Computed values

We ran vdW-DF2 on α-CsCl in Pm-3m and found that its elastic constant C33 is 36.0 GPa, its elastic constant C44 is 8.1 GPa and its elastic constant C66 is 8.1 GPa. When it is measured, the C44 is 8 GPa (CsCl structure, single crystal, 298 K, adiabatic, ultrasonic).